DFT results

## tetragonal intermetallic Nb2VFe (space group P4/mmm)
r2SCAN results
volume per atom: 14.9 Å^3/atom

## monoclinic intermetallic La2Ru2Ga (space group C2/c)
r2SCAN results
volume per atom: 22.1 Å^3/atom

## SrMg9Ag3 (space group C2/m)
r2SCAN results
volume per atom: 22.3 Å^3/atom

## orthorhombic intermetallic YThPd2 (space group Amm2)
r2SCAN results
volume per atom: 23.4 Å^3/atom

## orthorhombic hafnium rhodium iridium germanide Hf2RhIrGe2 (space group Pmc2_1)
r2SCAN results
volume per atom: 16.4 Å^3/atom

## monoclinic barium palladium phosphide BaPd3P2 (space group C2/m)
r2SCAN results
volume per atom: 19.6 Å^3/atom

## LiHf2N3 (space group Cmcm)
r2SCAN results
volume per atom: 13.4 Å^3/atom

## Y3Sc4Pt4 (space group Immm)
r2SCAN results
volume per atom: 22.1 Å^3/atom